We ran SG4 on Be4CdSe2Te3 (R3m) (remark: doubtful: it includes the strain energy of another functional's geometry) and found that its formation energy is -0.4 eV atom⁻¹.
We ran BEEF-vdW on BaMg2LaMn (P4/mmm) and found that its formation energy is 0.2 eV atom⁻¹.